{"compound": "monoclinic C₂₂H₁₄N₂", "space_group": "P2₁/c", "system": "at 4 GPa", "method": "r2SCAN+D3(BJ)", "hole effective mass (harmonic mean over directions) [m_e]": 1.542}
{"compound": "orthorhombic iron palladium", "space_group": "Pmma", "method": "MACE-MPA-0 (machine-learned potential)", "frequency of the lowest Γ-point optical mode (negative values denote imaginary frequencies) [cm⁻¹]": 93.19}
{"compound": "TiWMoSe6", "space_group": "P3m1", "method": "GFN1-xTB (tight binding)", "remark": "doubtful: it relaxed to a cell whose proportions differ from the given one's by over 8%", "volume per atom [Å³ per atom]": 19.1}
{"compound": "tetragonal VCuSn₂ intermetallic", "space_group": "P4/mmm", "method": "DFT-LDA", "remark": "not the ground state; doubtful", "average DOS within approximately ±0.2 eV of the Fermi level [states/eV per atom]": 0.890, "average band velocity magnitude at EF [10⁵ m/s]": 3.781}
{"compound": "trigonal GeSi₅", "space_group": "P3m1", "system": "+2.4% uniaxial strain along [11-20]", "method": "B3LYP", "calculated smallest valence-to-conduction band gap at the same k-point [eV]": 1.731}
{"compound": "tetragonal Co₃RuNi₄ intermetallic", "space_group": "P4/mmm", "method": "DFT (PBEsol)", "magnetic moment per atom [μB per atom]": 0.94}
{"compound": "orthorhombic lanthanum iridium silicide La₄Ir₃Si", "space_group": "Pmm2", "system": "at 3 GPa", "method": "DFT (PBEsol)", "calculated Eg [eV]": 0.00}
{"compound": "orthorhombic CrNi₃ intermetallic", "space_group": "Pmmm", "method": "DFT (PBEsol)", "Poisson's ratio (Voigt–Reuss–Hill average)": 0.295, "aggregate compressional wave velocity VP [km s⁻¹]": 6.651, "isotropic aggregate VS [km s⁻¹]": 3.586, "ΘD (elastic) [K]": 544.8}
{"compound": "cubic Cs₃SF", "space_group": "Pm-3m", "system": "on the lattice of Rb3SF", "method": "HSE06 hybrid DFT", "average distance from each atom to its closest neighbor [Å]": 2.890, "Cs-site bond length averaged over the 2 nearest neighbours [Å]": 2.669}
{"compound": "monoclinic Ru₄Rh₃Co intermetallic", "space_group": "Pm", "system": "+1.6% biaxial strain in the (001) plane", "method": "MACE-MPA-0 (machine-learned potential)", "strain energy [meV/atom]": 12.93, "mean in-plane stress σ∥ (positive = tensile) [GPa]": 9.085}
{"compound": "monoclinic bismuth selenoiodide", "space_group": "P2₁/m", "system": "+1% biaxial strain in the (100) plane", "method": "LAK", "hole effective mass (harmonic mean over directions) [m_e]": 3.797}
{"compound": "In2Tl2Al3P7", "space_group": "R3m", "method": "HSE06 hybrid DFT", "calculated smallest valence-to-conduction band gap at the same k-point [eV]": 0.916}